First-principles data

WC predicts that B2 NiMn (space group Pm-3m) has an electronic density of states near the Fermi level (within about 0.2 eV) of 0.785 states/eV per atom, a mean carrier speed at the Fermi energy of 3.232 10⁵ m/s, a spin polarization near the Fermi level of -62.82 % and a largest local spin magnetic moment μ_spin of 3.471 μB.

EAM (force field) gives TaNi₅ (space group Cmmm) (-0.75% biaxial strain in the (001) plane) an E_strain of 1.054 meV per atom and an average in-plane normal stress (+ tensile, − compressive) of -1.974 GPa.

PET-MAD-S 1.6+D3(BJ) (machine-learned potential) gives InPCl6 (space group P312) (remark: without LO-TO splitting) a top zone-centre optical mode of 342 cm^-1.

HSE06 predicts that Sn₄S₂SeTe (space group P4mm) has a calculated direct band gap of 0.345 eV.

LDA gives LiTiIrSn (space group F4̄3m) an E_f of -0.72 eV/atom.

HSE06 predicts that Ag₂HgSnSTe₃ (space group Cm) (at 2 GPa) has a calculated direct band gap of 0.637 eV.

PBEsol predicts that GaVO₄ (gallium vanadate) (space group F4̄3m) (on the lattice of AlVO4) has a min. optical phonon freq. at Γ (imag. as negative) of -142.4 cm^-1.

HSE06+BSE gives ScNbO₄ (scandium niobate) (space group Cmc2₁) (+2.4% biaxial strain in the (001) plane) a lowest direct exciton binding energy of 0.560 eV and a BSE refractive index at 589 nm of 2.285.

PBEsol gives In3NbO4 (space group Imm2) an E_f of -1.53 eV/atom.

r2SCAN+SOC predicts that ZrVGa (space group I4/mmm) has an electronic density of states near the Fermi level (within about 0.2 eV) of 0.915 states/eV per atom.

PET-MAD-S 1.6 (machine-learned potential) gives CuSn₄ (space group Ccce) (remark: doubtful) an incompressibility of 58 GPa.

r²SCAN predicts that MgPt₆Cu (space group Fm3̄m) has an E_f of -0.37 eV/atom.

r2SCAN+rVV10 predicts that Ga6P3Sb2As (space group Cm) has a volume of 23.0 Å³/atom.

r²SCAN gives Ca₄ZnO₅ (space group I4) a volume of 13.0 Å³/atom.

LDA predicts that Sb3GaSe4Te2 (space group Cm) (remark: doubtful: this method may have relaxed the cell to another structure than the given one) has a volume of 26.7 Å³/atom.

PBEsol gives Mg5ZnO6 (space group Amm2) an E_f of -2.54 eV/atom.